With PBEsol on rescaled r²SCAN geometries, we obtain for C trapped at a vacancy of N in WN (Pm-3m) (C next to 4 W, including the vacancy's formation, C taken from diamond, removed N referred to the pure element) (remark: not checked against measurements) a heat of solution without zero-point correction of 2.38 eV.

With optB86b-vdW on r²SCAN geometries, we obtain for a Rh substitutional on Ta ($\mathrm{Rh_{Ta}}$) in TaSi$_2$ (No. 180) (remark: not checked against measurements) a dissolution energy of Rh with elemental bulk Rh and Ta as reference states of 0.94 eV.

With optB86b-vdW on r²SCAN geometries, we obtain for a Ge substitutional on Mo ($\mathrm{Ge_{Mo}}$) in Mo$_3$Si (No. 223) (chemical-potential range limited by precipitation of the pure elements or by vacancies forming spontaneously, without other compounds as competing phases) (remark: not checked against measurements) a dissolution energy of Ge from bulk Ge (Mo-rich) of 1.98 eV and a dissolution energy of Ge from bulk Ge (Si-rich) of 1.57 eV.

Calculations on iodine trapped by the silicon vacancy in TiSi$_2$ (No. 63) (energetically preferred Si site, I adjacent to 4 Ti and 8 Si, includes forming the vacancy, I2 gas as the iodine source, removed atom going to pure silicon) with r²SCAN (remark: not checked against measurements) yield a heat of solution without zero-point correction of 4.23 eV and a solution energy E$_{sol}$ including zero-point energy of 4.26 eV.